DFT results

compound  symmetry  system  functional  remark  result
rhombohedral Pd2AuBi4  R-3m  -  r²SCAN  -  density of states N(E) averaged over approximately EF ± 0.4 eV 0.399 states/eV per atom
(100) tetragonal YTaGe surface  P4/nmm  6.0 Å thick layer  GGA-PBEsol  -  surface energy 2.02 J/m2
(11-20) trigonal ordered GaP0.5Sb0.5 surface  P3m1  4.1 Å thick layer  HSE  -  computed E_gap 2.26 eV
(110) orthorhombic MoPt2SiGe2 surface  Pmc21  9.9 Å thick layer  GGA-PBEsol  -  surface energy 1.90 J/m2
(110) tetragonal PtAgCu2 surface  P4/mmm  7.9 Å thick layer  HISS  doubtful  density of states N(E) averaged over approximately EF ± 0.2 eV 0.280 states/eV per atom
(110) tetragonal Sr2AgZn surface  P4/mmm  10.9 Å thick layer  HSE12  doubtful: it includes the strain energy of another functional's geometry  surface energy 0.51 J/m2
rhombohedral Ag3CuF8  R-3m  neutral Ag self-interstitial (Ag(i)), simulation box of 24 atoms  WC  doubtful: the run may have ended in a false, metastable or unconverged electronic or spin state  computed maximum gap around the Fermi energy 1.466 eV; computed ε(lowest unoccupied) − ε(highest occupied) 0.000 eV
cubic Cu3N  -  Cl at the N position (ClN), on 1 of 8 sublattice sites  HSE  -  substitutional energy 0.95 eV
monoclinic Ca3Ga2Ge4  C2/m  Al at the Ge position (AlGe) (next to 1 Ga and 2 Ge), on 1 of 12 sublattice sites  HSE  -  substitutional energy 0.37 eV
triclinic PdGaF6  P-1  neutral vacancy on the F sublattice (VF) (site 2 of 3), 32 atoms per supercell, pure elements as reference  r²SCAN  -  defect formation enthalpy ΔHf 2.52 eV
chalcopyrite CuGaS2  I-42d  Sn substituting for Ga, 1 in 8  optB86b-vdW  doubtful: it includes the strain energy of another functional's geometry  substitutional energy 1.69 eV
(100) orthorhombic RbBaBr3 surface  Pmmn  7.3 Å thick layer  HSE  -  average nearest-neighbor distance 3.201 Å; vertical distance between the film's topmost and bottommost nuclei 6.547 Å; shortest interatomic contact 3.123 Å